DFT results

Be1 Cd2 Se2 Te1 (space group P3m1, No. 156) by MACE-MPA-0 (machine-learned potential) (remark: without LO-TO splitting) => highest Γ-point phonon frequency 496 1/cm
intermetallic RuNiPt5Al (space group Pmm2, No. 25) by SevenNet-l3i5 (machine-learned potential) (remark: without LO-TO splitting) => highest Γ-point phonon frequency 243 1/cm